PBEsol + Landauer transport gives Co-decorated Σ11 (113)[1-10] STGB of FCC Cu (substitutional solute on the Cu site, 3.14 atoms nm⁻²) (remark: the same calculation in r2SCAN missed its lab check on pure metals' clean boundaries; the solute hardly binds there; the solute's site lies off the boundary plane; the functionals differ widely on the added resistance; what a magnetic solute adds depends strongly on the functional; may not be converged) an impurity-induced excess boundary resistance (resistance × area) of 0.264 fΩ m², an area-normalized resistance of 0.329 fΩ m², an average reflection probability R of 27.2 % and a G/A (Landauer) of 0.8273 ×10¹⁵ S/m². LAK + Landauer transport predicts that the N-doped Σ7 (321)[-111] symmetric tilt grain boundary of bcc Mo (solute in interstitial positions, 1.08 per nm² of boundary area) (remark: the same calculation in r2SCAN missed its lab check on pure metals' clean boundaries; may not be converged) has an impurity-induced excess boundary resistance (resistance × area) of 0.024 fΩ m², an area-normalized resistance of 0.825 fΩ m², an average reflection probability R of 48.6 % and a G/A (Landauer) of 0.5889 ×10¹⁵ S/m². PBEsol + Landauer transport predicts that B at the Σ7 (321)[-111] symmetric tilt grain boundary in fcc Ir (interstitial, 1.21 solute atoms per nm²) (remark: the same calculation in r2SCAN missed its lab check on pure metals' clean boundaries; may not be converged) has an impurity-induced excess boundary resistance (resistance × area) of -0.048 fΩ m², an area-normalized resistance of 0.675 fΩ m², an average reflection probability R of 57.7 % and a G/A (Landauer) of 0.8544 ×10¹⁵ S/m². LAK + Landauer transport predicts that fluorite CoSi<sub>2</sub> Σ11 (113)[1-10] STGB containing S substituted for Si (number of solute atoms per unit GB area = 1.07 nm⁻²) (remark: the same calculation in r2SCAN missed its lab check on pure metals' clean boundaries; may not be converged) has an impurity-induced excess boundary resistance (resistance × area) of 0.4 fΩ m², an area-normalized resistance of 2.46 fΩ m², an average reflection probability R of 66.1 % and a G/A (Landauer) of 0.2688 ×10¹⁵ S/m². PBEsol + Landauer transport predicts that the CsCl-type RuAl Σ3 (112)[1-10] symmetric tilt boundary with Mg replacing Al (number of solute atoms per unit GB area = 4.59 nm⁻²) (remark: the same calculation in r2SCAN missed its lab check on pure metals' clean boundaries; may not be converged) has an impurity-induced excess boundary resistance (resistance × area) of 0.1 fΩ m², an area-normalized resistance of 0.722 fΩ m², an average reflection probability R of 49.7 % and a G/A (Landauer) of 0.6882 ×10¹⁵ S/m². r2SCAN + Landauer transport predicts that phosphorus impurity at the Σ5 (210)[001] symmetric tilt boundary in fcc rhodium (solute in interstitial positions, 1.24 per nm² of boundary area) (remark: this method missed its lab check on pure metals' clean boundaries; may not be converged) has an impurity-induced excess boundary resistance (resistance × area) of 0.016 fΩ m², an area-normalized resistance of 0.325 fΩ m², an average reflection probability R of 43.4 % and a G/A (Landauer) of 1.333 ×10¹⁵ S/m². PBEsol + Landauer transport predicts that θ-CuAl<sub>2</sub> symmetric tilt grain boundary (101)[010] with substitutional Ag on Cu sites (number of solute atoms per unit GB area = 4.34 nm⁻²) (remark: the same calculation in r2SCAN missed its lab check on pure metals' clean boundaries; a lower structure of the clean boundary exists; the solute changed the boundary's structure; may not be converged) has an impurity-induced excess boundary resistance (resistance × area) of 0.138 fΩ m², an area-normalized resistance of 0.776 fΩ m², an average reflection probability R of 44.0 % and a G/A (Landauer) of 0.5666 ×10¹⁵ S/m². PBEsol + Landauer transport predicts that the CsCl-type NiAl Σ3 (112)[1-10] symmetric tilt boundary with Ru replacing Al (number of solute atoms per unit GB area = 1.24 nm⁻²) (remark: the same calculation in r2SCAN missed its lab check on pure metals' clean boundaries; a lower, rearranged form isn't counted; may not be converged) has an impurity-induced excess boundary resistance (resistance × area) of 0.169 fΩ m², an area-normalized resistance of 0.449 fΩ m², an average reflection probability R of 32.1 % and a G/A (Landauer) of 0.7131 ×10¹⁵ S/m². PBEsol + Landauer transport predicts that Ti at the symmetric (11-21)[1-100] tilt GB in Ru (hcp) (substitutional solute on the Ru site, 1.19 atoms nm⁻²) (remark: the same calculation in r2SCAN missed its lab check on pure metals' clean boundaries; may not be converged) has an impurity-induced excess boundary resistance (resistance × area) of 0.062 fΩ m², an area-normalized resistance of 0.459 fΩ m², an average reflection probability R of 41.7 % and a G/A (Landauer) of 0.9090 ×10¹⁵ S/m². PBEsol + Landauer transport predicts that Mg at the Σ3(112)[1-10] symmetric tilt GB in fcc Al (substitutional solute on the Al site, 1.28 atoms nm⁻²) (remark: the same calculation in r2SCAN missed its lab check on pure metals' clean boundaries; the solute changed the boundary's structure; may not be converged) has an impurity-induced excess boundary resistance (resistance × area) of 0 fΩ m², an area-normalized resistance of 0.296 fΩ m², an average reflection probability R of 30.6 % and a G/A (Landauer) of 1.036 ×10¹⁵ S/m². PBEsol + Landauer transport gives a symmetric [1-10] tilt grain boundary on the (112) plane of C11b MoSi<sub>2</sub> containing Mn in place of Si (number of solute atoms per unit GB area = 1.22 nm⁻²) (remark: the same calculation in r2SCAN missed its lab check on pure metals' clean boundaries; the functionals differ widely on the added resistance; what a magnetic solute adds depends strongly on the functional; the functionals differ on the solute's moment; may not be converged; sensitive to the cell, as the crystal has few channels) an impurity-induced excess boundary resistance (resistance × area) of 9.3 fΩ m², an area-normalized resistance of 23.0 fΩ m², an average reflection probability R of 76.9 % and a G/A (Landauer) of 0.03339 ×10¹⁵ S/m². r2SCAN + Landauer transport gives interstitial N solute at the (111) twin interface in NiSi with the MnP structure (number of solute atoms per unit GB area = 2.63 nm⁻²) (remark: this method missed its lab check on pure metals' clean boundaries; the functionals differ widely on the added resistance; may not be converged) an impurity-induced excess boundary resistance (resistance × area) of -0.12 fΩ m², an area-normalized resistance of 1.43 fΩ m², an average reflection probability R of 46.7 % and a G/A (Landauer) of 0.3265 ×10¹⁵ S/m².